Simulation summary

L12 TiIr3 in Pm-3m | GGA-PBEsol | density of states N(E) averaged over approximately EF ± 0.4 eV: 0.719 states/eV per atom
orthorhombic Ca5NbN4F2 in No. 38, V_Ca× defect (4-fold site), 36 atoms/cell | r²SCAN | density of states N(E) averaged over approximately EF ± 0.4 eV: 0.082 states/eV per atom
cubic Li2RhGa in No. 216, V_Rh× defect, 32 atoms/cell | DFT-LDA | density of states N(E) averaged over approximately EF ± 0.4 eV: 0.333 states/eV per atom
trigonal Fe2Co3Ge in No. 164, V_Co× defect (next to 5 Fe and 3 Ge), 36 atoms/cell | GGA-PBEsol (remark: doubtful) | density of states N(E) averaged over approximately EF ± 0.4 eV: 0.848 states/eV per atom | spin polarization ratio near the Fermi energy: -50.62 %